DFT results

At the r2SCAN meta-GGA level, the fluorine–nitrogen complex (F_O–N_O) in ordered Hf0.5Zr0.5O2 (#7) (polar o-phase, (001) planes alternately Hf and Zr, q = 0, on two O sites, one with 2 Zr neighbors at 2.04–2.16 Å and 1 Hf at 2.13 Å, the other with 2 Hf at 2.12–2.24 Å and 2 Zr at 2.15–2.26 Å) (remark: such values missed their lab check, which had only other elements; the frozen core may make Hf's shifts 10 to 20% too large) shows a Hf 4f XPS binding energy shift from the pristine host (initial-state approximation, one atom 1.8 Å away from the defect center) of -0.10 eV and a Hf 4f XPS binding energy shift from the pristine host (initial-state approximation, one atom 3.2 Å away from the defect center) of -0.23 eV.